First-principles data

Task: estimate the r2SCAN+D3(BJ) result for F4 O2 Rb2 Te1 (space group #87) (-2.4% uniaxial strain along [001]).
Answer: lowest zone-center optical phonon frequency (negative if imaginary) 17.22 cm^-1, ⟨ε_∞⟩ 2.179, directionally averaged long-wavelength refractive index 1.476 and double refraction (n_e − n_o) 0.041

Task: estimate the PET-OMat-S (machine-learned potential) result for intermetallic ZrAuAl (space group #216) (+1% biaxial strain in the (001) plane).
Answer: E(ε) − E(0) 2.136 meV/atom and mean in-plane stress (negative in compression) 1.620 GPa

Q: What does HSE06 give for CsI2 (space group C2/m) (-2% biaxial strain in the (100) plane)?
A: The calculated minimum direct band gap is 2.314 eV.

Q: What does SCAN give for intermetallic Rh2ZnIn (space group #123)?
A: The calculated energy gap is 0.00 eV.

Q: What does GGA-PBEsol give for ordered Sc3Si0.5Ge0.5C (space group #225) (-1.6% biaxial strain in the (001) plane)?
A: The N(E) within ~0.2 eV of E_F is 0.443 states/eV per atom, the E(ε) − E(0) is 8.301 meV/atom and the mean in-plane stress (negative in compression) is -5.110 GPa.

Q: What does r2SCAN+D3(BJ)-ATM give for LN-type zinc metatitanate?
A: The total (electronic + ionic) dielectric constant is 33.3.
In experiments on ZnTiO3 (ilmenite, R-3), the static permittivity is 19 (ceramic, microwave, 10 GHz).

Q: What does LDA give for hafnium aluminum nitride (Hf3AlN2) (space group #71)?
A: The N(E) within ~0.2 eV of E_F is 0.301 states/eV per atom.

Task: estimate the HSE06 result for CuHg2GaSe4 (space group I-4).
Answer: calculated minimum direct band gap 0.498 eV and reciprocal of the direction-averaged inverse hole effective mass 0.144 m_0

Q: What does rev-vdW-DF2 give for AgPtCuAl (space group Pmmm)?
A: The N(E) within ~0.4 eV of E_F is 0.356 states/eV per atom.

Task: estimate the HSE06 result for Ge1 N1 Zr2 (space group #194).
Answer: cell volume per atom 15.7 Å³/atom

Q: What does GGA-PBEsol give for Os1 Sb4 Si4 (space group #1) (remark: without LO-TO splitting)?
A: The maximum zone-center phonon frequency (no LO-TO splitting) is 416 cm^-1.

Q: What does GGA-PBEsol give for lithium thorium lead selenide (Li2ThPbSe4) (space group #10)?
A: The transverse acoustic velocity v_T in polycrystalline form is 1.744 km s⁻¹ and the Debye temperature from elastic wave velocities is 199.4 K.